DFT results

elementary step CF4* + * → CF3* + F* on Ru(0001) | r2SCAN+rVV10//rev-vdW-DF2 (remark: the same calculation in rev-vdW-DF2 missed its lab check) | energy barrier for the surface reaction from the adsorbed initial state: 1.63 eV | apparent activation energy relative to the gas-phase reactant: 1.40 eV
reaction HCl* → Cl* + H* on Al/Ni-terminated NiAl(110) precovered with 8.5 Cl per nm², cell cross-section 0.94 nm^2 | RPBE//rev-vdW-DF2 (remark: the barrier may be too high, as the path starts above the reactants' lowest state) | energy barrier for the surface reaction from the adsorbed initial state: 1.67 eV | transition-state energy relative to the separately adsorbed products: 0.80 eV | apparent activation energy relative to the gas-phase reactant: 1.71 eV | difference in gas-referenced transition-state energy between the covered and clean surfaces (covered − clean): 1.40 eV
elementary step CH3CH(CH3)OH* + * → CH3CH(CH3)O* + H* on Cu(111) | r2SCAN+rVV10//rev-vdW-DF2 (remark: the same calculation in rev-vdW-DF2 missed its lab check) | energy barrier for the surface reaction from the adsorbed initial state: 1.03 eV | apparent activation energy relative to the gas-phase reactant: 0.30 eV
reaction Ru(cyclo[CH2CHCHCHCHCH])(C6H6)* → Ru(C6H6)* + cyclo[CH2CHCHCHCHCH]* on Ru/Si-terminated CsCl-type RuSi(110) | r2SCAN+rVV10//rev-vdW-DF2 (remark: the same calculation in rev-vdW-DF2 missed its lab check) | energy barrier for the surface reaction from the adsorbed initial state: 1.09 eV
breakdown of COH already adsorbed on Si-terminated TaSi2(10-12) into OH* and adsorbed C | r2SCAN+rVV10//rev-vdW-DF2 (remark: the same calculation in rev-vdW-DF2 missed its lab check) | energy barrier for the surface reaction from the adsorbed initial state: 0.68 eV
the reaction CH3CH(CH3)OH* → CH3C(CH3)OH* + H* on Ir(111) precovered with 11.6 F per nm², 1.03 nm² cell | r2SCAN+rVV10//rev-vdW-DF2 (remark: the same calculation in rev-vdW-DF2 missed its lab check on clean surfaces' barriers; the barrier may be too low, as DFT didn't follow the whole path) | energy barrier for the surface reaction from the adsorbed initial state: 0.61 eV
surface reaction MoO2(CH3)Cl_ads → MoO2Cl_ads + CH3_ads over Mo(111) | r2SCAN+rVV10//rev-vdW-DF2 (remark: the same calculation in rev-vdW-DF2 missed its lab check) | energy barrier for the surface reaction from the adsorbed initial state: 0.04 eV
dissociation of adsorbed CH2CCHCCH into adsorbed CH2CCHCC and H on the Al/Rh-terminated RhAl(110) surface | optB88-vdW//rev-vdW-DF2 (remark: the same calculation in rev-vdW-DF2 missed its lab check) | energy barrier for the surface reaction from the adsorbed initial state: 1.15 eV | apparent activation energy relative to the gas-phase reactant: -1.96 eV
CH3CH(CH3)O* → CH3C(CH3)O* + H* on the Si-terminated C54-TiSi2(111) surface | r2SCAN+rVV10//rev-vdW-DF2 (remark: the same calculation in rev-vdW-DF2 missed its lab check) | energy barrier for the surface reaction from the adsorbed initial state: 1.44 eV
BBB_ad → B2_ad + B_ad on PtSi (011) (Si-terminated, axes b < a < c) | optB88-vdW//rev-vdW-DF2 (remark: the same calculation in rev-vdW-DF2 missed its lab check; the surface itself rearranges) | energy barrier for the surface reaction from the adsorbed initial state: 1.20 eV
*Al(CH3)I2 → *AlI2 + *CH3 on the Al-terminated (110) facet of Al3Ta | RPBE//rev-vdW-DF2 (remark: the saddle has no imaginary mode on a rigid slab) | energy barrier for the surface reaction from the adsorbed initial state: 0.68 eV | apparent activation energy relative to the gas-phase reactant: -0.52 eV
surface reaction SiH2I2* → SiHI2* + H* on the Si-terminated MnP-type RhSi(011) surface (axes b < a < c) | optB88-vdW//rev-vdW-DF2 (remark: the same calculation in rev-vdW-DF2 missed its lab check; it probably has a faster way to split; the saddle is mainly another motion than the bond's breaking) | energy barrier for the surface reaction from the adsorbed initial state: 0.07 eV | apparent activation energy relative to the gas-phase reactant: -0.76 eV
reaction of adsorbed Ti(NH3)Cl4 to give adsorbed Ti(HCl)(NH2)Cl3 on a slab of TiN(100) terminated by N/Ti | RPBE//rev-vdW-DF2 | energy barrier for the surface reaction from the adsorbed initial state: 1.51 eV
reaction Al(acac)(CH3)* → Al(CH3)* + acac* on Ni(111), acac: acetylacetonate | RPBE//rev-vdW-DF2 | energy barrier for the surface reaction from the adsorbed initial state: 1.11 eV
the reaction CH* → C* + H* on Si-terminated IrSi(011) (axes b < a < c) | rev-vdW-DF2 (remark: this method missed its lab check; the surface itself rearranges) | energy barrier for the surface reaction from the adsorbed initial state: 1.43 eV
surface decomposition of CH3Cl* to CH3* + Cl* on the Si termination of tetragonal-phase MoSi2(112) | rev-vdW-DF2 (remark: this method missed its lab check) | energy barrier for the surface reaction from the adsorbed initial state: 0.63 eV | apparent activation energy relative to the gas-phase reactant: 0.27 eV
CH3CH2CH2CH_ads → CH3CH2CH2C_ads + H_ads on aluminum-terminated RuAl(100) | optB88-vdW//rev-vdW-DF2 (remark: the same calculation in rev-vdW-DF2 missed its lab check) | energy barrier for the surface reaction from the adsorbed initial state: 1.51 eV
reaction Al(CH3CH(CH2)CH3)2(CH3CH(CH3)O)* → Al(CH3CH(CH2)CH3)(CH3CH(CH3)O)* + CH3CH(CH2)CH3* on Al-terminated γ-TiAl(110) | r2SCAN+rVV10//rev-vdW-DF2 (remark: the same calculation in rev-vdW-DF2 missed its lab check; the slab's lower magnetic state isn't used) | energy barrier for the surface reaction from the adsorbed initial state: 0.11 eV | apparent activation energy relative to the gas-phase reactant: -2.16 eV
the reaction cyclo[CH2CH2CH2CHCH]* → cyclo[CH2CH2CHCHCH]* + H* on Al/Co-terminated CoAl(110) | r2SCAN+rVV10//rev-vdW-DF2 (remark: the same calculation in rev-vdW-DF2 missed its lab check; the slab's lower magnetic state isn't used) | energy barrier for the surface reaction from the adsorbed initial state: 0.50 eV | apparent activation energy relative to the gas-phase reactant: -1.15 eV
cleavage of CH2CHCH2* into CH2CH* and CH2* on δ-Ni2Si(100) terminated by Ni (axis convention b < a < c) | r2SCAN+rVV10//rev-vdW-DF2 (remark: the same calculation in rev-vdW-DF2 missed its lab check) | energy barrier for the surface reaction from the adsorbed initial state: 1.18 eV
reaction Al(iPr-amd)(CH3)2* → Al(iPr-amd)(CH3)* + CH3* on Al-terminated θ-CuAl2(001), iPr-amd: N,N'-diisopropylacetamidinate | r2SCAN+rVV10//rev-vdW-DF2 (remark: the same calculation in rev-vdW-DF2 missed its lab check; the barrier may be too low, as DFT didn't follow the whole path) | energy barrier for the surface reaction from the adsorbed initial state: 0.37 eV | apparent activation energy relative to the gas-phase reactant: -0.76 eV
reaction Ni(Cp)* → Ni* + (Cp)* on Ni/Si-terminated NiSi(111) | rev-vdW-DF2 (remark: this method missed its lab check) | energy barrier for the surface reaction from the adsorbed initial state: 1.06 eV
elementary step OSiO* + * → SiO* + O* on Rh(111) | RPBE//rev-vdW-DF2 | energy barrier for the surface reaction from the adsorbed initial state: 0.54 eV
elementary step AlHBr* + * → AlBr* + H* on W(110) | rev-vdW-DF2 (remark: this method missed its lab check) | energy barrier for the surface reaction from the adsorbed initial state: 0.25 eV
CH3CHCH2* → CH3CHCH* + H* on the Mo/N-terminated β-Mo2N(001) surface | r2SCAN+rVV10//rev-vdW-DF2 (remark: the same calculation in rev-vdW-DF2 missed its lab check) | energy barrier for the surface reaction from the adsorbed initial state: 0.51 eV | apparent activation energy relative to the gas-phase reactant: -1.21 eV
dissociation of adsorbed Al(CH3)2Cl2 into adsorbed Al(CH3)2Cl and Cl on the Al/Ir-terminated IrAl(110) surface | RPBE//rev-vdW-DF2 | energy barrier for the surface reaction from the adsorbed initial state: 0.21 eV
reaction Hf(N(CH3)2)2(NH2)* → Hf(HN(CH3)2)(N(CH3)2)(NH)* on Hf/N-terminated HfN(100) | rev-vdW-DF2 (remark: this method missed its lab check; the program warned about an electronic state) | energy barrier for the surface reaction from the adsorbed initial state: 1.14 eV
dissociation of adsorbed CH3CO into adsorbed CH3C and O on the Co/Si-terminated CoSi2(110) surface | rev-vdW-DF2 (remark: this method missed its lab check) | energy barrier for the surface reaction from the adsorbed initial state: 0.56 eV
reaction Zr(CH3NCH2)(N(CH3)2)* → Zr(N(CH3)2)* + CH3NCH2* on Si-terminated ZrSi2(021) (axes c < a < b) | optB88-vdW//rev-vdW-DF2 (remark: the same calculation in rev-vdW-DF2 missed its lab check; the saddle has no imaginary mode on a rigid slab) | energy barrier for the surface reaction from the adsorbed initial state: 1.07 eV
the reaction Ti(CH3CH(CH2)CH3)(N(CH3)2)2Cl* → Ti(CH3C(CH2)CH3)(N(CH3)2)2Cl* + H* on Al-terminated Al3Ti(110) | rev-vdW-DF2 (remark: this method missed its lab check; further bonds break past the saddle) | energy barrier for the surface reaction from the adsorbed initial state: 1.13 eV
Ta(NH)Cl* dissociation to Ta(NH)* + Cl* over ε-TaN(10-11) with N termination | optB88-vdW//rev-vdW-DF2 (remark: the same calculation in rev-vdW-DF2 missed its lab check) | energy barrier for the surface reaction from the adsorbed initial state: 0.60 eV
MoOCl4_ads → MoCl4_ads + O_ads on silicon-terminated Mo3Si(110) | optB88-vdW//rev-vdW-DF2 (remark: the same calculation in rev-vdW-DF2 missed its lab check) | energy barrier for the surface reaction from the adsorbed initial state: 0.46 eV | apparent activation energy relative to the gas-phase reactant: -3.04 eV